Calculated properties

Formula; Space group; Method; Nearest-neighbour spacing d(Co–Co) [Å]; Distance between the nearest manganese and cobalt atoms [Å]
MnCo₃; P4/mmm, #123; DFT (r2SCAN); 2.42; 2.52